Relaxed structures from a DFT study of an O vacancy near the interface of Al2O3 on In-terminated InAs(001)

They can include metastable forms and reference structures, such as a clean host or a free molecule. Learned potentials proposed many of the starting structures, and made any amorphous part.

A periodic cell (Al62As40H2In48O103), relaxed in HSE06:
255
Lattice="12.2171 0 0 0 12.2171 0 -0.1269 -0.2775 28.9809" pbc="T T T"
In 3.32 5.439 0.012
In 11.709 9.177 0.229
In 2.67 0.151 0.33
In 8.914 6.233 0.497
In 6.274 8.807 0.543
In 6.188 2.951 0.603
In 8.989 12.122 0.626
As 1.384 4.236 1.438
As 4.421 7.345 1.647
As 1.332 10.563 1.693
As 4.39 1.495 1.85
As 10.716 1.388 1.914
As 10.591 7.564 1.971
As 7.391 10.644 2.017
As 7.555 4.611 2.06
In 0.044 5.914 3.149
In 2.918 9 3.153
In 2.852 3.042 3.316
In 9.165 3.003 3.369
In 9.044 9.093 3.436
In -0.001 12.07 3.413
In 5.9 6.05 3.455
In 5.861 12.181 3.464
As 10.712 4.519 4.845
As 1.466 7.478 4.779
As 4.386 10.507 4.84
As 1.463 1.443 4.905
As 7.552 1.459 4.853
As 4.402 4.474 4.923
As 7.495 7.565 4.919
As 10.611 10.598 4.924
In 9.087 6.004 6.347
In 12.128 2.946 6.415
In 6.008 2.956 6.397
In 2.934 6.033 6.448
In 12.138 8.986 6.357
In 5.988 9.09 6.427
In 2.956 12.091 6.402
In 9.048 12.129 6.414
As 4.505 1.392 7.923
As 10.579 1.438 7.934
As 7.557 4.487 7.897
As 10.597 7.492 7.921
As 1.422 10.554 7.895
As 1.421 4.463 7.959
As 4.516 7.527 7.958
As 7.526 10.605 7.958
In 2.966 2.918 9.445
In 9.064 9.029 9.441
In 3.01 9.105 9.431
In 12.107 12.085 9.415
In 6.025 -0.081 9.516
In 9.05 2.965 9.459
In 12.067 5.934 9.486
In 6.041 5.974 9.482
As 1.488 7.49 10.838
As 10.604 10.566 10.947
As 1.409 1.395 10.967
As 7.549 1.476 11.034
As 4.524 4.389 10.985
As 7.576 7.492 11.011
As 4.478 10.628 11.029
As 10.562 4.405 11.078
In 0.019 9.02 12.343
In 2.945 5.956 12.391
In 9.1 -0.098 12.477
In 6.021 9.036 12.496
In 2.958 -0.02 12.56
In 12.093 2.823 12.579
In 6.011 2.931 12.648
In 9.094 6.001 12.618
As 4.373 7.521 13.893
As 10.839 7.511 13.893
As 7.496 10.674 13.941
As 1.443 4.431 13.979
As 1.419 10.572 13.966
As 10.648 1.236 14.198
As 4.461 1.405 14.224
As 7.464 4.539 14.207
In 9.221 9.165 15.15
In 8.776 2.603 15.413
In 0.003 5.946 15.534
In 2.948 9.149 15.526
In 3.172 3.285 15.559
In 5.698 6.018 15.612
H 8.245 7.739 15.628
In 12.019 11.665 15.718
In 5.895 11.892 15.729
O 7.212 1.335 16.033
O 4.754 10.081 16.113
O 10.997 9.906 16.259
O 4.006 5.014 16.512
O 10.868 5.131 16.737
O 6.406 7.535 16.9
O 1.394 6.691 16.993
O 3.787 7.694 17.122
O 1.175 0.059 17.229
Al 5.18 8.75 17.203
O 8.344 9.808 17.292
O 2.405 2.587 17.374
O 8.958 2.654 17.456
O 1.747 9.608 17.476
Al 3.038 6.098 17.604
O 9.738 7.708 17.594
Al 7.959 8.078 17.588
Al 7.28 1.336 17.8
O 11.482 1.789 17.838
Al 9.8 5.938 17.772
Al 10.725 9.183 17.841
O 6.028 0.054 17.942
O 8.168 5.309 17.898
Al 0.944 1.661 17.973
Al 1.336 8.053 18.13
Al 1.864 11.127 18.379
O 8.68 0.448 18.469
Al 8.237 3.747 18.622
O 5.734 9.606 18.592
Al 8.689 10.944 18.566
Al 10.006 1.737 18.751
O 6.749 2.759 18.771
O 10.451 10.648 18.808
O 11.992 8.423 18.893
O 3.441 11.453 18.887
Al 2.96 3.111 18.994
O 2.635 4.848 18.974
Al 5.114 11.208 18.992
O 2.452 7.329 19.294
O 7.566 7.715 19.304
O 5.536 5.1 19.457
O 10.078 5.894 19.511
O 1.62 2.114 19.638
O 9.232 3.017 19.91
Al 6.408 6.488 19.877
O 0.804 11.529 19.872
O 8.05 10.233 19.998
O 4.264 2.601 20.1
Al 5.815 3.518 20.073
Al 6.58 9.148 20.199
Al 11.212 11.493 20.159
O 10.629 0.911 20.334
O 0.26 6.145 20.344
O 5.287 7.797 20.343
Al 1.967 5.669 20.444
O 11.575 3.359 20.532
Al 11.631 7.778 20.539
Al 3.582 7.888 20.539
Al 11.162 5.003 20.558
O 5.545 10.75 20.753
Al 9.101 6.578 20.875
O 9.898 8.135 20.978
Al 0.87 2.791 21.093
O 7.492 6.028 21.218
O 2.993 9.397 21.219
Al 1.559 -0.06 21.41
Al 10.108 2.344 21.422
O 3.122 6.495 21.504
Al 8.945 9.708 21.459
O 10.62 10.52 21.515
O 3.318 0.066 21.599
Al 4.282 1.598 21.647
O 6.707 3.532 21.603
O 1.747 4.228 21.622
O 5.979 1.029 21.715
O 10.142 5.487 21.893
O 0.296 8.266 21.922
O 7.356 8.785 21.929
Al 4.105 10.633 21.917
O 0.85 1.382 22.14
Al 6.667 11.698 22.323
O 8.799 1.606 22.422
O 0.858 10.922 22.435
Al 1.649 9.317 22.452
O 8.329 11.087 22.469
Al 7.116 2.136 22.653
Al 7.087 5.109 22.69
O 3.868 2.634 22.942
O 10.997 2.952 22.977
O 5.288 5.119 23.011
Al 4.059 6.383 22.972
Al 11.436 10.758 23.079
O 4.835 7.899 23.185
O 5.389 10.884 23.164
Al 1.548 4.615 23.413
O 0.154 5.623 23.445
Al 6.543 8.159 23.382
O 8.451 4.31 23.516
Al 9.011 0.117 23.601
O 10.873 0.18 23.552
Al 10.47 4.951 23.606
O 3.041 10.414 23.576
Al 12.09 1.682 23.681
Al 0.013 7.45 23.79
O 1.769 8.25 23.802
O 7.2 0.511 23.869
Al 4.811 3.671 23.926
O 7.226 6.596 23.904
O 2.902 5.606 24.096
O 11.49 9.368 24.139
O 6.366 2.793 24.222
O 1.118 3.155 24.297
O 10.464 6.727 24.273
Al 4.307 11.294 24.436
O 6.584 9.027 25.007
Al 2.636 9.21 25.018
O 4.587 0.638 25.11
Al 8.323 3.619 25.12
O 9 11.252 25.162
O 0.632 0.925 25.255
O 10.056 4.169 25.349
Al 6.526 1.205 25.394
O 4.469 4.38 25.559
Al 7.203 6.346 25.669
O 0.354 7.575 25.665
Al 3.613 6.013 25.777
O 3.473 7.831 25.782
O 4.236 10.161 25.766
Al 7.607 10.313 25.754
O 8.185 2.018 25.922
Al 1.341 2.47 25.895
Al 11.978 9.292 25.854
O 1.446 10.199 25.942
Al 10.381 6.89 25.995
Al 5.131 8.446 26.094
O 7.215 4.603 26.153
O 5.572 6.723 26.269
O 6.531 11.65 26.339
O 8.624 7.074 26.394
Al 0.698 11.797 26.416
O 11.446 10.894 26.488
Al 4.13 1.325 26.675
O 5.686 2.162 26.804
O 2.782 2.297 26.765
Al 5.651 3.952 26.766
O 10.584 8.476 26.829
Al 10.93 4.072 26.859
Al 9.773 11.001 26.853
O 0.205 3.158 27.03
O 11.422 5.759 27.026
O 2.384 5.743 27.09
Al 0.799 6.662 27.119
Al 5.127 10.922 27.122
Al 8.835 8.635 27.491
Al 8.779 1.819 27.588
O 9.568 0.276 27.705
O 5.48 9.307 27.697
O 4.059 -0.098 27.782
O 10.073 2.96 27.942
O 0.962 0.38 28.005
H 9.144 5.115 28.045
O 5.042 4.231 28.401
O 0.834 7.751 28.432
O 9.791 10.025 28.563
In 11.94 2.059 28.803
O 7.936 7.799 28.821
O 7.641 1.532 28.896

A periodic cell (Al62As40H2In48O103, charge +1, net moment 1 μB), relaxed in HSE06:
255
Lattice="12.2171 0 0 0 12.2171 0 -0.1269 -0.2775 28.9809" pbc="T T T"
In 3.261 5.543 0.029
In 2.7 0.227 0.319
In 8.936 6.181 0.542
In 6.313 8.793 0.458
In 6.1 3.115 0.689
In 0.136 8.709 0.718
In 8.696 0.333 0.774
As 1.406 4.218 1.456
As 4.489 7.369 1.658
As 1.514 10.619 1.813
As 4.422 1.495 1.879
As 10.709 1.488 1.929
As 7.446 10.636 1.947
As 10.576 7.485 2.082
As 7.584 4.642 2.154
In 2.869 3.027 3.346
In 0.087 5.827 3.254
In 3.076 9.001 3.284
In 12.166 12.088 3.424
In 9.193 3.045 3.49
In 5.921 6.095 3.516
In 9.078 9.161 3.478
In 5.923 12.165 3.468
As 1.508 7.48 4.802
As 1.462 1.433 4.911
As 7.573 1.456 4.885
As 4.418 4.481 4.937
As 7.537 7.607 4.947
As 4.479 10.546 4.922
As 10.736 4.531 4.962
As 10.644 10.612 4.976
In 6.019 2.961 6.424
In 9.1 6.042 6.417
In -0.029 8.983 6.398
In 2.977 12.117 6.438
In 12.169 2.93 6.482
In 2.964 6.034 6.485
In 6.05 9.104 6.504
In 9.07 12.148 6.465
As 7.571 4.49 7.922
As 1.456 10.567 7.921
As 4.529 1.407 7.961
As 10.607 1.436 7.982
As 1.458 4.47 7.996
As 4.55 7.53 7.983
As 10.631 7.516 7.966
As 7.574 10.622 8.019
In 3.044 9.111 9.448
In 3.001 2.933 9.488
In 9.073 2.976 9.487
In 12.098 5.943 9.517
In 6.063 5.974 9.509
In 9.104 9.044 9.497
In 12.137 12.082 9.452
In 6.052 -0.068 9.554
As 1.517 7.51 10.859
As 1.433 1.405 10.985
As 4.545 4.414 11.024
As 7.6 7.491 11.031
As 10.644 10.571 10.996
As 7.586 1.479 11.066
As 10.589 4.411 11.097
As 4.506 10.626 11.053
In 2.959 5.981 12.419
In 0.065 9.036 12.384
In 9.14 -0.091 12.515
In 6.027 9.01 12.509
In 2.969 -0.027 12.558
In 12.116 2.826 12.592
In 6.051 2.952 12.649
In 9.128 6.012 12.626
As 4.384 7.524 13.948
As 10.888 7.5 13.912
As 7.543 10.624 13.939
As 1.44 4.46 13.987
As 1.437 10.604 14.014
As 10.725 1.219 14.231
As 4.464 1.433 14.186
As 7.52 4.538 14.208
In 9.315 9.174 15.164
In 8.854 2.606 15.386
In 3.163 3.285 15.526
In 0.034 5.963 15.588
In 5.751 5.979 15.599
In 2.947 9.169 15.557
In 5.914 11.921 15.594
H 8.39 7.705 15.694
In 12.09 11.679 15.833
O 7.283 1.332 15.943
O 4.719 10.132 16.184
O 11.107 9.881 16.305
O 4.022 4.997 16.483
O 6.449 7.555 16.81
O 10.994 5.12 16.872
O 1.437 6.746 17.03
O 3.828 7.687 17.235
Al 5.219 8.736 17.167
O 8.453 9.794 17.241
O 1.379 0.051 17.307
O 2.336 2.654 17.347
O 9.001 2.628 17.449
Al 8.018 8.056 17.518
Al 3.082 6.088 17.559
O 1.822 9.629 17.559
Al 7.267 1.37 17.701
O 9.81 7.694 17.671
O 5.91 0.177 17.779
O 11.465 1.563 17.834
O 8.212 5.291 17.824
Al 9.845 5.927 17.821
Al 10.775 9.181 17.887
Al 0.943 1.637 17.962
Al 1.368 8.082 18.199
O 8.599 0.427 18.452
O 5.871 9.624 18.499
Al 8.759 10.932 18.518
Al 1.944 11.105 18.505
O 6.714 2.824 18.627
Al 8.26 3.744 18.585
Al 9.967 1.67 18.75
O 10.512 10.693 18.799
Al 5.235 11.21 18.817
Al 2.873 3.193 18.96
O 2.594 4.933 18.96
O 12.032 8.48 18.99
O 7.549 7.714 19.228
O 5.456 5.22 19.297
O 3.539 11.182 19.262
O 2.382 7.421 19.458
O 1.567 2.153 19.6
O 9.994 5.806 19.574
Al 6.361 6.553 19.818
O 9.148 2.937 19.917
Al 5.723 3.614 19.859
O 8.169 10.144 19.916
O 0.821 11.559 19.906
O 4.205 2.679 20.031
Al 6.661 9.165 20.119
Al 11.223 11.488 20.197
O 5.278 7.902 20.343
O 10.581 0.89 20.369
Al 1.951 5.768 20.446
O 0.211 6.204 20.45
O 11.498 3.373 20.512
Al 11.141 5.028 20.616
Al 3.574 7.958 20.644
O 5.761 10.936 20.562
Al 11.693 7.878 20.664
Al 9.096 6.567 20.926
Al 0.808 2.815 21.035
O 9.93 8.101 21.045
O 7.448 6.071 21.16
Al 4.091 10.907 21.255
Al 10.044 2.331 21.423
O 6.549 3.649 21.393
O 3.022 9.471 21.371
Al 8.952 9.71 21.438
Al 1.495 0.001 21.454
O 3.235 0.258 21.534
O 1.705 4.242 21.544
O 3.154 6.505 21.548
O 10.63 10.482 21.549
Al 4.244 1.77 21.659
O 5.927 1.15 21.82
O 7.368 8.791 21.878
O 10.092 5.432 21.986
O 0.78 1.442 22.117
O 0.349 8.312 22.088
O 8.258 11.139 22.314
Al 6.533 11.722 22.293
O 8.669 1.591 22.444
O 0.821 10.963 22.438
Al 7.097 2.433 22.539
Al 6.997 5.152 22.597
Al 1.737 9.416 22.7
O 5.029 10.929 22.833
O 3.663 2.811 22.914
O 10.941 2.97 22.973
Al 4.064 6.374 23.017
O 5.277 5.105 23.053
Al 11.435 10.766 23.13
O 4.885 7.838 23.324
Al 6.594 8.16 23.345
O 10.841 0.224 23.445
O 8.044 3.958 23.364
Al 1.647 4.465 23.356
Al 8.964 0.117 23.457
O 0.279 5.549 23.471
Al 10.751 4.962 23.601
Al 12.036 1.667 23.661
O 7.34 6.571 23.806
Al 0.125 7.426 23.825
Al 4.746 3.664 23.948
O 2.667 10.423 23.933
O 7.044 0.021 24.035
O 1.801 8.164 23.965
O 6.142 2.556 24.123
O 2.899 5.535 24.081
O 1.057 3.068 24.277
O 10.634 6.743 24.269
O 11.535 9.47 24.313
Al 4.145 11.21 24.29
O 6.673 9.175 24.851
Al 8.315 3.539 25.029
O 9.097 11.367 24.985
O 4.469 0.524 25.062
O 10.005 4.19 25.19
O 0.549 0.825 25.285
Al 6.363 1.143 25.306
Al 2.587 9.159 25.252
Al 7.467 10.698 25.352
O 4.505 4.433 25.568
Al 7.301 6.267 25.564
O 4.316 10.089 25.69
O 8.127 1.943 25.796
Al 3.504 5.938 25.751
O 0.295 7.537 25.837
Al 1.283 2.375 25.878
O 3.523 7.741 25.912
Al 10.567 6.894 26.003
Al 5.22 8.445 26.014
Al 11.924 9.287 26.049
O 7.232 4.528 26.062
O 8.759 6.973 26.243
O 5.838 6.835 26.262
O 1.379 10.078 26.29
O 6.495 11.761 26.419
Al 0.636 11.753 26.534
Al 4.068 1.262 26.618
Al 9.656 11.183 26.628
O 5.6 2.147 26.712
O 2.737 2.257 26.72
Al 10.853 3.988 26.747
O 11.338 10.885 26.693
Al 5.659 3.925 26.761
O 8.407 9.949 26.863
O 0.128 3.097 26.963
O 2.331 5.523 26.999
O 11.409 5.634 27.003
O 10.611 8.4 27.096
Al 5.121 10.904 27.079
Al 0.806 6.432 27.156
Al 8.824 8.35 27.353
Al 8.66 1.804 27.491
O 4.001 -0.151 27.734
O 5.52 9.304 27.651
O 9.363 0.212 27.778
O 9.969 2.914 27.8
O 0.933 0.402 28.064
H 9.141 5.128 28.052
O 5.061 4.281 28.381
O 1.133 7.158 28.674
O 7.532 1.702 28.848
In 11.973 2.125 28.827
O 8.025 7.777 28.798
